Crystal	Symmetry	Functional	Result
rubidium mercury zinc bromide Rb2HgZn2Br6	P-1, no. 2	r2SCAN+rVV10	formation energy -1.26 eV per atom
C6H3KN2O4	Cc	r2SCAN+rVV10	electron DOS effective mass 2.9 m₀; 300 K effective density of conduction-band states N_C 1.2e+20 cm⁻³; CB1–CB2 separation 0.00 eV; valence-band hole effective mass 9.8 m₀; density of states effective mass of holes 12 m₀; effective valence band density of states (300 K) 1e+21 cm⁻³
Ba2Cu	I4/mmm	r2SCAN+rVV10	spectral width of the hyperbolic regime 0.00 eV; average interband ε₂ between 800 and 2500 nm 24
cesium thallium chromium iodide Cs2TlCrI6	Fm-3m, no. 225	r2SCAN+U+rVV10	maximum integrated spin magnetization within an atomic sphere 3.27 Bohr magnetons
2H-SrCoO3	-	r2SCAN+U	conduction-band effective mass 8.60 m₀
silver magnesium fluoride Ag2MgF4	Cmmm, no. 65	r2SCAN shifted to the HSE06 gap	refractive index at 589 nm for light polarized along a 1.59; refractive index along the b axis at 589 nm 1.55; refractive index along the c axis at 589 nm 1.61
manganese indium vanadium fluoride MnInVF6	C2, no. 5	r2SCAN+U	magnetization M 0.78 μ_B/atom
Li2PbGeBr6	R3, no. 146	r2SCAN+rVV10	energy offset between the first and second valence bands 0.43 eV